Compound	Symmetry	System	Theory	Result
LaBiAl2O6	R3	+3% biaxial strain in the (0001) plane, other dimensions held	r2SCAN meta-GGA	wavenumber of the lowest-lying optical phonon at the Brillouin zone centre (negative if imaginary) 61.99 cm-1; mean clamped-ion dielectric constant 4.941; orientationally averaged refractive index in the long-wavelength limit 2.223
In2Ga2As3Sb	P3m1	at 1.5 GPa	r2SCAN meta-GGA	wavenumber of the lowest-lying optical phonon at the Brillouin zone centre (negative if imaginary) 28.62 cm-1
AgSn2	Fm-3m	-1.6% biaxial strain in the (111) plane	HSEsol	wavenumber of the lowest-lying optical phonon at the Brillouin zone centre (negative if imaginary) 80.35 cm-1
InGaPBi	P3m1	on the lattice of InGaPSb	r2SCAN meta-GGA	wavenumber of the lowest-lying optical phonon at the Brillouin zone centre (negative if imaginary) 32.35 cm-1